DFT results

| formula | space group | functional | result |
|---|---|---|---|
| phosphorus pentafluoride (PF5) | I4/m | r2SCAN+rVV10 | energy above the ground-state hull 131 meV atom⁻¹; atomization energy per atom 4.03 eV per atom; mass per unit volume 3.11 g/cm^3 |
| RbCoNpS3 | P2_1/m | r2SCAN+rVV10 | net magnetization 0.00 μ_B/atom |